Simulation summary

H-covered Si(110), reaction GaCH3(g) + H* → GaH(CH3)* (insertion in a surface bond) at a surface Si atom, 1.25 nm² cell by rev-vdW-DF2//r²SCAN+rVV10 (remark: not checked against measurements) → reactant adsorption energy (negative if bound) -0.32 eV, relative energy of the product (non-interacting reactants taken as zero) -1.09 eV